Simulation summary

crystal	space group	system	method	remark	result
β-silicon carbide	-	Br_C center	r2SCAN with HSE06 band edges	an unsure finite-size correction	charge-state transition level (2+/3+) referenced to the VBM 1.42 eV; charge-state transition level (2+/3+) under the CBM 0.81 eV
a-In–Ga–Zn–O with cation ratio In:Ga:Zn = 2:1:1	-	Ga atom (neighbours O at 1.79, 1.85, 1.86 and 1.99 Å; nearest metal Zn at 2.88 Å; 2.07 Å from the defect) at an O vacancy (charge +2; the missing O was bonded to 1 In, 1 Ga and 1 Zn; nearest metals Ga at 2.1 Å, Zn at 2.1 Å, In at 2.3 Å, In at 3.7 Å and In at 3.8 Å)	HSE06 ΔSCF on r2SCAN geometries	not checked against measurements; a learned potential made the glass; without the cell's charged background, about 0.2 eV higher per unit of positive charge	XPS chemical shift ΔEb of the Ga 2p level relative to its mean in the defect-free film 0.82 eV
gaseous ReI4	-	name: rhenium tetraiodide	binary-encounter-Bethe (BEB) theory on Hartree-Fock orbitals with an ωB97M-V threshold	not checked against measurements; its ionization threshold is unsure; Hartree-Fock's electronic state may differ from DFT's	50 eV total electron ionisation (EI) cross-section 24.2 Å²; 70 eV total electron ionisation (EI) cross-section 24.0 Å²; 100 eV total electron ionisation (EI) cross-section 22.1 Å²; 200 eV total electron ionisation (EI) cross-section 16.3 Å²; 500 eV total electron ionisation (EI) cross-section 9.06 Å²; 1000 eV total electron ionisation (EI) cross-section 5.37 Å²
Zr5Al3C	P63/mcm	r2SCAN structure	r2SCAN+SOC + Boltzmann transport with a constant mean free path	the same calculation in r2SCAN missed its lab check; so anisotropic that a polycrystal's value can lie far from the mean	apparent carrier concentration from the magnitude of the mean Hall coefficient at 295 K 2.87 ×10²² cm⁻³; μH/λ at 295 K (mean free path λ in nm) 1.31 cm² V⁻¹ s⁻¹
HfZrO4	Pc	N on O's site, an ordered alloy, in its lowest form at each charge	DD-r2SCAN	not checked against measurements	charge-state transition level (+/2+) referenced to the VBM 2.17 eV; rate of change with pressure of ET − EV for the (+2/+1) level -9 meV/GPa; rate of change with pressure of EC − ET for the (+2/+1) level 22 meV/GPa
an isolated pair of neutral Mg and Pd atoms	-	lowest electronic state found, spin-unrestricted	scalar-relativistic r2SCAN	-	Nα − Nβ at R = 0.2 Å 2; Nα − Nβ at R = 0.25 Å 2; Nα − Nβ at R = 0.3 Å 2; Nα − Nβ at R = 0.35 Å 2; Nα − Nβ at R = 0.4 Å 2; Nα − Nβ at R = 0.45 Å 2
gaseous GeF4(OH2)	-	name: aquatetrafluorogermanium	binary-encounter-Bethe (BEB) theory on Hartree-Fock orbitals with an ωB97M-V threshold	not checked against measurements	maximum total ionisation cross section by electron impact 8.08 Å²; electron impact energy at maximum σ_ion 116 eV
Te–Pb pair (neutral atoms, isolated)	-	lowest-energy electronic solution found, vs. two non-interacting atoms	scalar-relativistic LDA	not checked against measurements	interatomic potential at 0.4 Å 9084.4 eV; interatomic potential at 0.45 Å 6384.2 eV; interatomic potential at 0.5 Å 4645.3 eV; interatomic potential at 0.6 Å 2615.5 eV; interatomic potential at 0.7 Å 1522.1 eV; interatomic potential at 0.8 Å 925.5 eV